DFT results

Q: What does r2SCAN meta-GGA give for Ta$_{4}$AuC$_{2}$S [P$\bar{6}$m2, hexagonal]?
A: The bulk modulus is 224 GPa.

Q: What does r²SCAN+U+rVV10 give for Mn$_{2}$PdO$_{6}$ [P$\bar{3}$1m, trigonal]?
A: The bulk modulus is 77 GPa.

Q: What does r²SCAN+rVV10 give for SrAuAs [P-6m2]?
A: The bulk modulus is 66 GPa.

Q: What does r2SCAN meta-GGA give for Y2AgS [Cmcm]?
A: The bulk modulus is 82 GPa.

Task: estimate the r2SCAN meta-GGA result for Rh$_{5}$Ir [Cmmm, orthorhombic].
Answer: bulk modulus 298 GPa

Task: estimate the r2SCAN meta-GGA result for LuFe4B [P6/mmm].
Answer: bulk modulus 161 GPa

Q: What does r2SCAN meta-GGA give for Cu$_{3}$SiSeS$_{3}$ [Cm, monoclinic]?
A: The bulk modulus is 86 GPa.

Task: estimate the r²SCAN+U result for NiGa$_{2}$GeO$_{6}$ [C2/c, monoclinic].
Answer: bulk modulus 191 GPa

Task: estimate the r²SCAN+rVV10 result for Cs3Na2SnP3 [Cmce].
Answer: bulk modulus 23 GPa

Q: What does r2SCAN meta-GGA give for Mo$_{2}$SbS$_{2}$ [P2$_{1}$/m, monoclinic]?
A: The bulk modulus is 86 GPa.

Task: estimate the r2SCAN meta-GGA result for Y2MgCo2 [C2/c].
Answer: bulk modulus 57 GPa

Task: estimate the r²SCAN+rVV10 result for KMo3Te3 [P63/m].
Answer: bulk modulus 36 GPa